Calculated properties

At the DD-PBE0 on HSE06 geometries level, a Ca-on-Ga substitution in hexagonal gallium nitride (charge 0, spin 1/2, about Cs symmetry, nucleus: Ga with 4 N at 1.93 to 1.95 Å, 3.38 Å from the atom with the most spin) (remark: the isotropic part lacks core polarization) shows an isotropic ⁶⁹Ga hyperfine coupling a of -12.4 MHz and an axial ⁶⁹Ga hyperfine coupling b (A∥ = a + 2b) of 0.52 MHz.
According to DD-PBE0 on HSE06 geometries, a vanadium-on-Ga substitution in β-gallium(III) oxide in C2/m (charge +1, spin 1/2, on the Ga site with 6 O at a mean 2.00 Å, about Cs symmetry, nucleus: Ga with 4 O at 1.83 to 1.88 Å, 3.47 Å from the atom with the most spin, mean of 2 alike) (remark: the isotropic part lacks core polarization) has an isotropic ⁶⁹Ga hyperfine coupling a of 4.57 MHz and an axial ⁶⁹Ga hyperfine coupling b (A∥ = a + 2b) of 0.62 MHz.